DFT results

Formula, Symmetry, System, Method, Remark, Static dielectric constant, measured
Rb3TeO3F3, R3, on the lattice of Cs3TeO3F3, PBEsol, -, 10.6, -
Sr₃CaO₈, "P2, monoclinic", -, PBEsol, -, 9.2, -
SrCaNBr, "P6₃mc, hexagonal", on the lattice of SrCaNI, PBEsol, -, 19.6, -
In₂GaAlP₄, "Cm, monoclinic", "-3.6% biaxial strain in the (100) plane, other dimensions held", PBEsol, doubtful, 12.0, -
YBiO₃, "R3̄, rhombohedral", at 2 GPa, r2SCAN, -, 26.3, -
Mg₃CdTeS₃, "R3m, rhombohedral", -0.5% uniaxial strain along [11-20], r2SCAN, -, 7.4, -
SrCa₂S₃, "P3̄m1, trigonal", -, PBEsol, -, 11.7, -
KCuCl₂, "I4̄2d, tetragonal", +1.5% biaxial strain in the (001) plane, r2SCAN, -, 9.8, -
zinc aluminum selenide, "P4̄2m, tetragonal", "+1.5% uniaxial strain along [110], other dimensions held", r2SCAN, -, 8.6, -
strontium metaniobate, "C2/m, monoclinic", -, PBEsol, -, 15.5, "SrNb2O6 (P21/c): static permittivity = 20.1 (ceramic, microwave frequency)"
rubidium hydrosulfide, "Cmcm, orthorhombic", "+2% biaxial strain in the (001) plane, other dimensions held", PBEsol, -, 6.9, -
pyrite-type SiN₂, -, -, PBEsol, -, 11.1, -
Be₄SO₃, "Amm2, orthorhombic", "+2% biaxial strain in the (001) plane, other dimensions held", r2SCAN, -, 9.8, -
KNaMg2Si4O10F2, C2/m, -4.5% uniaxial strain along [100], r2SCAN, -, 6.0, -
β-gallium oxide, "C2/m, monoclinic", "+3% biaxial strain in the (010) plane, other dimensions held", PBEsol, -, 12.9, "unstrained Ga2O3 (β, C2/m): static permittivity = 10.2 (297 K, at 5 to 500 kHz)"
CsRbHgTe, "F4̄3m, cubic", -, PBEsol, -, 14.4, -